First-principles data

Calculations on Zn<sub>5</sub>InTe<sub>6</sub> (R3m, #160) with MS2 yield a ρ<sub>calc</sub> of 5.92 g/cm^3 and a total DOS at the Fermi energy of 0.08 per eV per atom.